DFT-LDA predicts that V substituting for W (site 2 of 2) in WMoS3Se [P-6m2] (1 in 6) (remark: doubtful) has a M_tot per cell of 0.194 μ_B and a highest spin moment of any atom of 0.098 μ_B. r²SCAN predicts that the point defect Pd_Mg in antifluorite magnesium methanide (doped with 3.85% palladium) has a M_tot per cell of 2 μ_B and a highest spin moment of any atom of 0.388 μ_B. optB88-vdW gives the point defect Ir_S (site 2 of 3) in titanium trisulphide [P2₁/m, no. 11] (substitution level 1/24) (remark: doubtful: the moment doesn't fit the electron count, so bands are partly filled on this k-mesh) a M_tot per cell of 0.875 μ_B and a highest spin moment of any atom of 0.401 μ_B. r²SCAN gives the point defect Ge_Ga in GaS₆Y₃ [Cmc2₁, no. 36] (substitution level 1/4) a M_tot per cell of 1 μ_B and a highest spin moment of any atom of 0.184 μ_B. r²SCAN gives the neutral point defect Liᵢ in FeLa₂O₆Sc [P1̄, no. 2] (simulation box of 30 atoms) (remark: not the ground state) a M_tot per cell of 14 μ_B and a highest spin moment of any atom of 3.894 μ_B. PBEsol+D3(BJ)-ATM gives the neutral point defect Hᵢ in O₃PtSr [Cmcm, no. 63] (simulation box of 30 atoms) (remark: doubtful: the moment doesn't fit the electron count, so bands are partly filled on this k-mesh) a M_tot per cell of 0.776 μ_B and a highest spin moment of any atom of 0.167 μ_B. GGA-PBEsol gives Br substituting for Se in BeAg2GeSe4 [I-4] (1 in 16) a M_tot per cell of 0.926 μ_B and a highest spin moment of any atom of 0.173 μ_B. GGA-PBEsol predicts that a neutral O vacancy (site 1 of 2) in SrCaCr2O8 [I-4m2] (36-atom cell) has a M_tot per cell of 1.975 μ_B and a highest spin moment of any atom of 0.687 μ_B. SCAN+rVV10 predicts that a neutral Fe vacancy in Ba3TiFe2O9 [P-3m1] (30-atom cell) has a M_tot per cell of 10 μ_B and a highest spin moment of any atom of 2.332 μ_B. HSE predicts that the point defect Cl_Se (site 4 of 4) in CrSe₄Ta₂Te₂ [P3m1, no. 156] (doped with 6.25% chlorine) (remark: doubtful: the cells may be in different spin or electronic states, so their differences needn't come from the stated change) has a M_tot per cell of 6.721 μ_B. GGA-PBEsol predicts that the neutral point defect V_Lu in lutetium digermanate [C2/m, no. 12] (simulation box of 33 atoms) has a M_tot per cell of 3 μ_B and a highest spin moment of any atom of 0.401 μ_B. r2SCAN+rVV10 gives a neutral Cu-on-S antisite (next to 3 Cr and 1 Cu) in CuGaCr4S8 [F-43m] (28-atom cell) (remark: not the ground state; doubtful: the moment doesn't fit the electron count, so bands are partly filled on this k-mesh) a M_tot per cell of 24.21 μ_B and a highest spin moment of any atom of 2.979 μ_B. MS-PBEl gives the point defect Ta_Y in wakefieldite (yttrium vanadate) (substitution level 1/6) a M_tot per cell of 1.999 μ_B and a highest spin moment of any atom of 0.602 μ_B. GGA-PBEsol gives the point defect Li_Hg (next to 4 Te) in Hg₂STe₂Zn [P3m1, no. 156] (substitution level 1/8) (remark: doubtful: the moment doesn't fit the electron count, so bands are partly filled on this k-mesh) a M_tot per cell of 0.589 μ_B and a highest spin moment of any atom of 0.085 μ_B. r2SCAN+rVV10 gives the point defect Cd_Ge in spinel magnesium orthogermanate (substitution level 1/8) a M_tot per cell of 2 μ_B and a highest spin moment of any atom of 0.307 μ_B. r2SCAN-L gives S substituting for F (7-fold site) in SrAg6F8 [R-3] (1 in 16) a M_tot per cell of 1 μ_B and a highest spin moment of any atom of 0.156 μ_B. DD-r2SCANH gives the point defect Ti_Sc (site 1 of 2) in discandium trisulfide [Fddd, no. 70] (substitution level 1/16) a M_tot per cell of 1 μ_B and a highest spin moment of any atom of 0.811 μ_B. CAM-B3LYP predicts that Mo substituting for Hg in HgTe [P3221] (1 in 12) (remark: doubtful) has a M_tot per cell of 2 μ_B. r²SCAN gives the point defect Cl_Se in Ba₂S₃SeTi [Immm, no. 71] (substitution level 1/5) (remark: doubtful) a M_tot per cell of 0.111 μ_B and a highest spin moment of any atom of 0.028 μ_B. r2SCAN+rVV10 predicts that the point defect Hf_Ti in ilmenite nickel titanium trioxide (substitution level 1/8) (remark: not the ground state) has a M_tot per cell of 16 μ_B and a highest spin moment of any atom of 1.665 μ_B. N12 gives the point defect Sb_Se (site 5 of 6) in Cd₃Hg₂Se₆Zn [Pm, no. 6] (substitution level 1/12) (remark: doubtful: the moment doesn't fit the electron count, so bands are partly filled on this k-mesh) a M_tot per cell of 0.629 μ_B and a highest spin moment of any atom of 0.111 μ_B. optB88-vdW gives the neutral point defect Hᵢ in BiCsGaH [P3m1, no. 156] (simulation box of 36 atoms) (remark: doubtful) a M_tot per cell of 0.248 μ_B and a highest spin moment of any atom of 0.036 μ_B. r2SCAN+rVV10 gives the point defect Re_Si in zinc blende Si₀.₅Ge₀.₅ [F4̄3m, no. 216] (substitution level 1/27) a M_tot per cell of 1 μ_B and a highest spin moment of any atom of 0.657 μ_B. r2SCAN+rVV10 gives the point defect Sb_Mg in CoF₅Mg [C2/c, no. 15] (substitution level 1/8) (remark: not the ground state) a M_tot per cell of 31 μ_B and a highest spin moment of any atom of 3.161 μ_B. DFT-LDA predicts that Zn substituting for Sc (site 1 of 3) in InSc3O6 [Cm] (16.7% Zn) has a M_tot per cell of 1 μ_B and a highest spin moment of any atom of 0.237 μ_B. r2SCAN+D3(BJ)-ATM gives the point defect Hf_V in NbO₅V [Pnma, no. 62] (substitution level 1/4) a M_tot per cell of 1 μ_B and a highest spin moment of any atom of 0.202 μ_B. DD-RSH-CAM gives a neutral Cl vacancy (site 1 of 2) in Zr6CoCl15 [Im-3m] (44-atom cell) a M_tot per cell of 1 μ_B. DD-RSH-CAM predicts that a neutral Zn vacancy (next to 3 S and 1 Se) in Be2Zn3S3Se2 [R3m] (70-atom cell) (remark: doubtful) has a M_tot per cell of 2 μ_B. r²SCAN predicts that a neutral Li interstitial in Ba3Mn2WO9 [P-3m1] (30-atom cell) has a M_tot per cell of 17 μ_B and a highest spin moment of any atom of 3.744 μ_B. TM predicts that a neutral As vacancy in Cs4Au2AsBi [Amm2] (32-atom cell) (remark: doubtful) has a M_tot per cell of 0.499 μ_B and a highest spin moment of any atom of 0.019 μ_B. GGA-PBEsol predicts that the neutral point defect V_P (site 1 of 2) in AsIn₃P₂ [P6₃mc, no. 186] (simulation box of 36 atoms) (remark: doubtful) has a M_tot per cell of 0.248 μ_B and a highest spin moment of any atom of 0.025 μ_B. r²SCAN predicts that the neutral point defect V_Cd (site 1 of 6) in Cd₆S₄SeTe [P3m1, no. 156] (simulation box of 36 atoms) (remark: doubtful: the moment doesn't fit the electron count, so bands are partly filled on this k-mesh) has a M_tot per cell of 1.032 μ_B and a highest spin moment of any atom of 0.236 μ_B.